Sr2Pt4AgSb3 [P-4m2], -4.5% uniaxial strain along [001], other dimensions held
functional: DFT (r2SCAN)
elastic strain energy: 23.10 meV per atom
uniaxial stress (tension positive): -7.607 GPa

Mn3Fe3PtCo [P4mm], -0.75% biaxial strain in the (001) plane
functional: SevenNet-l3i5 (machine-learned potential)
elastic strain energy: 0.912 meV per atom
average in-plane stress (tensile positive): -1.726 GPa

W<sub>3</sub>Ti<sub>2</sub>Si<sub>2</sub>C<sub>7</sub> [R3m], uniaxial [0001] strain of +1%
functional: PET-OMat-S (machine-learned potential)
elastic strain energy: 0.906 meV per atom
uniaxial stress (tension positive): 2.521 GPa

elpasolite Cs<sub>2</sub>KGaF<sub>6</sub>, uniaxial [001] strain of +1%
functional: DFT-PBEsol
elastic strain energy: 0.183 meV per atom
uniaxial stress (tension positive): 0.607 GPa

As<sub>2</sub>Ga<sub>2</sub>S<sub>3</sub>Te<sub>3</sub> [R3m], (0001)-plane biaxial strain: -1%
functional: r²SCAN+rVV10
elastic strain energy: 1.513 meV per atom
average in-plane stress (tensile positive): -1.132 GPa

nickelphosphide (Ni<sub>3</sub>P), uniaxially strained by +2.4% along [001], zero transverse strain
functional: MACE-MPA-0 (machine-learned potential)
elastic strain energy: 4.899 meV per atom
uniaxial stress (tension positive): 5.718 GPa

Ti3Rh2Cu2Al [Pmm2], +2.4% biaxial strain in the (001) plane, other dimensions held
functional: MACE-MPA-0 (machine-learned potential)
elastic strain energy: 13.66 meV per atom
average in-plane stress (tensile positive): 5.826 GPa

L12 TiRh<sub>3</sub>, sheared by +3.6% between the [110] and [001] axes
functional: PET-MAD-S 1.6 (machine-learned potential)
elastic strain energy: 9.383 meV per atom
shearing stress (τ): 5.856 GPa

MgZrF6 [P4/mmm], +0.8% biaxial strain in the (001) plane
functional: SevenNet-0 (machine-learned potential)
elastic strain energy: 1.554 meV per atom
average in-plane stress (tensile positive): 1.799 GPa

BaBi<sub>2</sub>Al<sub>2</sub>O<sub>7</sub> [R32], uniaxial [0001] strain of -3%
functional: DFT-PBEsol
elastic strain energy: 3.925 meV per atom
uniaxial stress (tension positive): -2.176 GPa

LiIO<sub>3</sub> [P6<sub>3</sub>], uniaxial [0001] strain of -1%
functional: DFT-PBEsol
elastic strain energy: 0.366 meV per atom
uniaxial stress (tension positive): -0.570 GPa

In<sub>5</sub>Sn<sub>2</sub> [C2/m], uniaxial [100] strain of +1.5%
functional: DFT (r2SCAN)
elastic strain energy: 0.871 meV per atom
uniaxial stress (tension positive): 0.693 GPa

CuAg<sub>3</sub>V<sub>4</sub>O<sub>12</sub> [Immm], (001)-plane biaxial strain: +1.5%
functional: CHGNet 0.3.0 (machine-learned potential)
elastic strain energy: 4.176 meV per atom
average in-plane stress (tensile positive): 4.123 GPa

Sn<sub>5</sub>Ge<sub>10</sub>Pb [P3m1], (0001)-plane biaxial strain: +1%
functional: PET-OMat-S (machine-learned potential)
elastic strain energy: 1.768 meV per atom
average in-plane stress (tensile positive): 0.957 GPa

Ti<sub>4</sub>InPbN<sub>2</sub> [P-6m2], (0001)-plane biaxial strain: -2.4%
functional: MACE-MPA-0 (machine-learned potential)
elastic strain energy: 15.76 meV per atom
average in-plane stress (tensile positive): -7.261 GPa

Cd3Hg2ZnTe6 [Cm], +3% biaxial strain in the (001) plane, other dimensions held
functional: DFT-PBEsol
elastic strain energy: 16.06 meV per atom
average in-plane stress (tensile positive): 2.515 GPa

In<sub>2</sub>Si<sub>2</sub>O<sub>7</sub> [Fd-3m], (001)-plane biaxial strain: +2%
functional: MACE-MPA-0+D3(BJ) (machine-learned potential)
elastic strain energy: 10.81 meV per atom
average in-plane stress (tensile positive): 8.675 GPa

Ga4TaNb3O16 [C2], -1.2% uniaxial strain along [001]
functional: PET-OMat-S+D3(BJ) (machine-learned potential)
elastic strain energy: 1.272 meV per atom
uniaxial stress (tension positive): -3.116 GPa

Cd3CaO4 [Cmmm], +1% biaxial strain in the (001) plane
functional: DFT-PBEsol
elastic strain energy: 1.582 meV per atom
average in-plane stress (tensile positive): 2.092 GPa

rutile-type RuO<sub>2</sub>, (110)-plane biaxial strain: +1%
functional: GFN1-xTB (tight binding)
elastic strain energy: 2.137 meV per atom
average in-plane stress (tensile positive): 3.190 GPa

MoRu<sub>3</sub> [Pmm2], uniaxial [010] strain of -1%
functional: PET-OMat-S (machine-learned potential)
elastic strain energy: 1.775 meV per atom
uniaxial stress (tension positive): -4.008 GPa

Ga<sub>8</sub>P<sub>4</sub>As<sub>3</sub>Sb [P3m1], uniaxial [11-20] strain of +1%
functional: GFN1-xTB (tight binding)
elastic strain energy: 0.558 meV per atom
uniaxial stress (tension positive): 0.805 GPa

Li4In2Al2Se3S5 [P1], +1% biaxial strain in the (100) plane
functional: PET-OMAD-S (machine-learned potential)
elastic strain energy: 1.079 meV per atom
average in-plane stress (tensile positive): 0.772 GPa

In<sub>3</sub>AlP<sub>3</sub>As [P3m1], (0001)-plane biaxial strain: -2.25%
functional: PET-MAD-S 1.6+D3(BJ) (machine-learned potential)
elastic strain energy: 11.72 meV per atom
average in-plane stress (tensile positive): -3.483 GPa

Mg2Hg6S5Se3 [P3m1], -2.4% biaxial strain in the (11-20) plane
functional: BEEF-vdW
elastic strain energy: 5.857 meV per atom
average in-plane stress (tensile positive): -1.361 GPa

Pb<sub>6</sub>SSe<sub>4</sub>Te [P3m1], (0001)-plane biaxial strain: +2.4%
functional: SevenNet-0 (machine-learned potential)
elastic strain energy: 5.023 meV per atom
average in-plane stress (tensile positive): 1.141 GPa

Sn<sub>4</sub>Ta<sub>4</sub>TeSe<sub>3</sub> [I4mm], (001)-plane biaxial strain: +2%
functional: HSE06+D3(BJ)
remark: doubtful
elastic strain energy: 8.817 meV per atom

Pt<sub>3</sub>SSe<sub>5</sub> [P31m], uniaxial [11-20] strain of +1%
functional: rev-vdW-DF2
elastic strain energy: 0.752 meV per atom
uniaxial stress (tension positive): 1.103 GPa

Sc8Te3Se9 [C2], +4.5% biaxial strain in the (010) plane
functional: DFT-PBEsol
elastic strain energy: 27.23 meV per atom
average in-plane stress (tensile positive): 3.833 GPa

CH<sub>3</sub>F<sub>2</sub>NOS [P-1], (100)-plane biaxial strain: +2%
functional: MACE-MPA-0+D3(BJ) (machine-learned potential)
remark: doubtful: it relaxed to a cell whose proportions differ from the given one's by over 8%
elastic strain energy: 0.729 meV per atom
average in-plane stress (tensile positive): 0.460 GPa

HfTiMo<sub>2</sub>O<sub>10</sub> [P-1], uniaxial [001] strain of +2.4%
functional: SevenNet-l3i5 (machine-learned potential)
elastic strain energy: 5.907 meV per atom
uniaxial stress (tension positive): 4.794 GPa

Rb2CaSe2O8 [R-3m], -2.25% biaxial strain in the (0001) plane
functional: DFT-PBEsol
elastic strain energy: 5.254 meV per atom
average in-plane stress (tensile positive): -2.253 GPa